First-principles data

crystal of WS2 grown at anion share 0 and a temperature of 600 °C, with niobium doping of 10^19.6 per cm³
functional: our DFT code (r2SCAN)
remark: an upper limit
compensating charge density (log10 of the value in cm⁻³): 12

Cu2O doped to 10^16 cm⁻³ with nitrogen, grown at 1100 °C in 10^0 bar of hydrogen with the anion chemical potential a fraction 0.05 of the way from the anion-poor to the anion-rich limit, and subsequently annealed at 600 °C
functional: VASP (PBEsol with hybrid band edges)
remark: hydrogen from H2 or its compound with the anion, whichever gives it the lower chemical potential
compensating charge density (log10 of the value in cm⁻³): 19.51
log10 of the solubility limit in cm⁻³: 16.19
chemical potential excess over saturation: -0.0510 eV

Ga-doped Ge (10^18.5 cm⁻³) grown at 700 °C
functional: VASP (PBEsol)
remark: an upper limit
compensating charge density (log10 of the value in cm⁻³): 12

crystal of WSe2 grown at anion share 0.7 and a temperature of 950 °C, with niobium doping of 10^20.3 per cm³
functional: HSE06 defect energies in mass action
remark: an upper limit
compensating charge density (log10 of the value in cm⁻³): 12